Calculated properties

Crystal; Symmetry; Functional; Formation energy from the elements [eV per atom]
tetragonal NiCu₄Al₂; I4mm; MACE-MPA-0 (machine-learned potential); -0.05